Simulation summary

| formula | space group | functional | hole eff. mass (directional harmonic avg.) [m_0] |
|---|---|---|---|
| HgMg$_3$Se$_2$Te$_2$ | R3m, rhombohedral | DFT-LDA | 0.157 |